Simulation summary

HSE06 run on Mg₂Cd₃AgCu₂ in #21 finished: calculated band gap = 0.00 eV
r2SCAN+SOC run on (112̄0)-oriented CdInSbS surface in #160, t_film = 4.4 Å finished: calculated band gap = 2.23 eV